According to DFT (r2SCAN), the (001) face of Pd₉Si₂ (palladium silicide) in No. 62 has a surface energy of 1.50 J/m2.
According to r2SCAN+rVV10, the (110) surface of Ga3V(NO2)4(NO3)16 in C2 (remark: perhaps lowered by a distortion) has a surface energy of 0.20 J/m2.
According to r2SCAN+rVV10, the (111) face of Cu₂ZnSnTe₃Se in No. 1 has a surface energy of 0.55 J/m2.
According to r2SCAN+D4, the (101̄) face of Pr₃P₂ (praseodymium phosphide) in No. 12 has a surface energy of 0.79 J/m2.
At the DFT (r2SCAN) level, the (111) surface of ScNbB3 in Cmcm shows a surface energy of 2.87 J/m2.
At the r2SCAN+rVV10 level, the (102) face of BeIn₂Se₄ (beryllium indium selenide) in No. 121 shows a surface energy of 0.60 J/m2.
At the DFT (r2SCAN) level, the (211) face of LaPd₃O₄ (lanthanum palladium oxide) in No. 223 shows a surface energy of 1.15 J/m2.
According to r2SCAN+rVV10, the (0001) surface of Y3GaN2 in P63/mmc has a surface energy of 1.76 J/m2.